First-principles data

crystal, system, theory, remark, calculated mean energy of the lowest minority-spin impurity band in the gap (above the valence band edge) [eV], calculated bottom of the lowest minority-spin impurity band in the gap (above the valence band edge) [eV], calculated top of the lowest minority-spin impurity band in the gap (above the valence band edge) [eV], filling of the lowest minority-spin impurity band in the gap [%], share on Zn of the lowest minority-spin impurity band in the gap [%], share on Zn's neighbors of the lowest minority-spin impurity band in the gap [%]
"heavily zinc-doped 3C-SiC (F-43m, doping concentration 1.5×10²¹ cm⁻³, 3.12% C-site substitution)", "neutral dopants arranged periodically, fixed undoped r2SCAN cell, without spin-orbit interaction", TASK on r2SCAN geometries, not checked against measurements; the valence band edge is ill-defined, 1.74, 1.61, 2.05, 90, 28, 30